DFT results

Y4HfZr3O14 (R-3m, No. 166)
functional: DFT (LDA)
remark: doubtful: it includes the strain energy of another functional's geometry
energy of mixing from Y2Hf2O7 and Y2Zr2O7 in the Fd-3m structure: 0.239 meV/atom